r2SCAN meta-GGA gives YMn6As4 (P-6m2) a net magnetic moment of 0.07 μB/atom.
r2SCAN meta-GGA predicts that MgTaCo4 (F-43m) has a net magnetic moment of 0.85 μB/atom.
r2SCAN+rVV10 gives Ce2NiBi4 (P-4m2) a net magnetic moment of 0.00 μB/atom.
r2SCAN+rVV10 gives Rb2CeNpS4 (P2/m) a net magnetic moment of 0.00 μB/atom.